Computed values

Q: What does r2SCAN+rVV10 give for wurtzite GaN with Yb on 4.17% of the cation sites (stress-free, one quasi-random Ga46Yb2N48 cell)?
A: The V per cation is 23.02 Å³, the axial ratio c/a is 1.624 and the mean wurtzite internal parameter u is 0.3775.

Task: estimate the rev-vdW-DF2//r2SCAN+rVV10 result for the reaction O-H* + NbF5 → O-NbF4* + HF (first ligand exchange) on α-cristobalite SiO2(101) with 4.9 single silanols per nm² (1.63 nm² cell) (remark: not checked against measurements).
Answer: adsorption energy prior to reaction (negative values indicate binding) -1.06 eV, ΔE from infinitely separated reactants to infinitely separated products 0.02 eV, ΔE from infinitely separated reactants to infinitely separated products for the best of the sites tested -0.49 eV, ΔE$_{rxn}$ from separated reactants to products still adsorbed on the surface -0.91 eV and energy of desorption of the volatile reaction product 0.92 eV

Q: What does r2SCAN molecular dynamics give for the O primary knock-on atom (PKA) in HfO$_{2}$ (monoclinic baddeleyite structure, axes a < b < c, β = 99°, bonded to 3 Hf, 192-atom cell at 0 K, kicked along [0.79 -1 0.68], 33° from pointing at a bonded neighbour, on a line that passes 1.0 Å from the O atom 2.6 Å ahead, one trajectory after a recoil of 29.7 eV)?
A: The PKA kinetic energy at t = 314.62 fs is 0.09 eV and the PKA kinetic energy at t = 468.37 fs is 0.04 eV.

Q: What does DD-r2SCAN + one-dimensional multiphonon theory with HSE06 coupling give for interstitial Ag in β-Si3N4 (space group P63/m) (net spin 1 μB at charge 0 and 0 μB at charge -1) (remark: depends on where the coupling is taken; such values missed their lab check badly, and real capture can be far faster)?
A: The σ$_{n}$ (direct multiphonon, 300 K, q = 0) is 6.9e-17 cm².

Q: What does r2SCAN ΔSCF give for a Zn atom (neighbours O at 1.91, 1.92, 1.98 and 2.07 Å; nearest metal Zn at 2.98 Å) in a-In–Ga–Zn–O with cation ratio In:Ga:Zn = 3:1:1 (pristine, quenched model 1) (remark: not checked against measurements; a learned potential made the glass)?
A: The Zn 2p chemical shift in binding energy, referenced to the average of all Zn sites in the defect-free film is -0.15 eV.

Task: estimate the r2SCAN+rVV10//rev-vdW-DF2 result for the surface dissociation step AlBrCl* + * → AlBr* + Cl* on Al/Sc-terminated Al$_{3}$Sc(111) (remark: this method puts whole depositions too far uphill).
Answer: reaction energy E$_{rxn}$, non-interacting separate adsorbates -0.14 eV

Q: What does LAK on r2SCAN geometries give for an O atom (bonded to 4 Zn at 1.95 to 2.03 Å) in amorphous oxide of Ga and Zn in the atomic ratio 1:5 (pristine, quenched model 2) (remark: such values missed their lab check; a learned potential made the glass; the sign means little, as η is near 1)?
A: The NQCC C_Q for ¹⁷O is -2.14 MHz.

Task: estimate the r2SCAN-D4/SMD//B3LYP-D4 with no outer waters result for the aqueous equilibrium [Hf(OH)4(H2O)2] + C5H8O2 ⇌ [Hf(C5H7O2)(OH)3(H2O)] + 2 H2O (ligand, in any protonation state: acetylacetonate) (remark: not checked against measurements, and ωB97M-V/SMD's mean absolute error on binding constants is 8.1 log units).
Answer: common logarithm of the reaction equilibrium constant at 25 °C 10.0

Task: estimate the ωB97M-V/C-PCM//B3LYP-D4 result for the aqueous cleavage of the Si-O bond of SiF3-OPO(OH)2 (a cluster model of phosphosilicate glass) by HF2⁻ (3 further explicit waters, etchant at 1 mol/L, associative path) (remark: this method missed its lab check).
Answer: free energy of the product complex with respect to the isolated reactants at 25 °C -103.8 kJ mol⁻¹

Task: estimate the r2SCAN+rVV10 result for AlCl3 on θ-TaN(0001) capped by one full layer of NH standing in for the next N layer (undissociated, 1.12 molecules/nm²) (remark: an idealized termination; a bond of the surface opens).
Answer: Bader net charge on the adsorbed molecule or its fragments 0.02 e and change in work function on adsorption (ΔΦ) 2.53 eV

Task: estimate the r2SCAN+rVV10 result for an AbC BaC-stacked antiparallel heterobilayer of HfSe$_{2}$ on ZrSe$_{2}$ (sites labeled bottom to top, uppercase for anions and lowercase for cations, strained to the same lattice parameter) (remark: not checked against measurements).
Answer: Γ-point valence band edge referenced to the upper vacuum level -5.939 eV, fraction of the VBM probability density in layer 1 from the bottom 44 %, fraction of the VBM probability density in layer 2 from the bottom 56 %, E$_{CBM}$(M) − E$_{vac}$ (top side) -5.222 eV, CBM weight on layer 1 from the bottom 99 % and CBM weight on layer 2 from the bottom 1 %

Task: estimate the PBE0-D3(BJ)//ωB97X-D3(BJ) result for the gas-phase dissociative electron attachment e⁻ + FeCpEt(CO) → FeEt(CO)⁻ + Cp (remark: not checked against measurements; the double hybrid and the other functionals disagree; a ground state's spin is unsure).
Answer: thermodynamic threshold (T = 0 K) 2.04 eV